First-principles data

| crystal | case | functional | remark | ⁶⁹Ga principal hyperfine coupling constant (smallest in magnitude) [MHz] | intermediate-magnitude principal value of the ⁶⁹Ga hyperfine tensor [MHz] | ⁶⁹Ga A-tensor eigenvalue of largest magnitude [MHz] |
|---|---|---|---|---|---|---|
| monoclinic Ga2O3 | calcium substituting for gallium, charge 0, spin 1/2, on the Ga site with 6 O at a mean 2.00 Å, about C1 symmetry, nucleus: Ga with 6 O at 1.94 to 2.07 Å, 2.07 Å from the atom with the most spin | HSE06 hybrid DFT | the isotropic part lacks core polarization | -43.2 | -43.9 | -45.1 |